Simulation summary

| compound | system | method | remark | result |
|---|---|---|---|---|
| amorphous SiO2 surface with 4.1 F atoms per nm² | reaction aniline → NHPh* + H* (by N-H scission, opening one of the surface's Si-O bonds), 1.45 nm² cell, gas at 10 Pa | transition-state theory on HSE06-D3(BJ)//r²SCAN+rVV10 | r2SCAN+rVV10 missed its lab check on sticking probabilities; one patch of a glass that a learned potential made; the product can fall back, so it assumes a further step that takes 1 s; the slab has a lower form; with estimated vibrations | log10 of the net rate per site in s⁻¹ at 150 °C, ignoring competing reactions -9.7; log10 of the net rate per site in s⁻¹ at 250 °C, ignoring competing reactions -10.5; log10 of the net rate per site in s⁻¹ at 350 °C, ignoring competing reactions -11.1; log10 of the net rate per site in s⁻¹ at 450 °C, ignoring competing reactions -11.5 |
| clean ruthenium (0001) surface | reaction [C2H2N3]H* + Ru(EtCp)2 → [C2H2N3]Ru(EtCp)* + EtCpH (Ru(EtCp)2 = bis(ethylcyclopentadienyl)ruthenium) at a full inhibitor layer of 1,2,4-triazole (bound by triazole → C2H3N3*; 3.8 per nm²), 1.57 nm² cell, gas at 10 Pa | transition-state theory on r²SCAN+rVV10 | not checked against measurements; the product can fall back, so it assumes a further step that takes 1 s; with estimated vibrations | log10 of the net rate per site in s⁻¹ at 150 °C, ignoring competing reactions -31.7; log10 of the net rate per site in s⁻¹ at 250 °C, ignoring competing reactions -28.0; log10 of the net rate per site in s⁻¹ at 350 °C, ignoring competing reactions -23.5 |